O vacancy with added F near the interface of amorphous Al2O3 on monolayer WSe2, distance from interface 1 into the amorphous Al2O3: 1.7 Å by r²SCAN+rVV10 (remark: one site in one model; shallow levels aren't counted) -> stable charge across the gap of monolayer WSe2 1 e